Simulation summary

At the PET-OMat-S (machine-learned potential) level, monoclinic Li2InGaSe2Te2 in C2 shows a lowest zone-centre optic mode frequency (negative when imaginary) of 55.10 cm-1. At the r2SCAN level, rhombohedral Ba2Mg3Ga in R-3m shows a ΔEf of -0.2 eV atom⁻¹.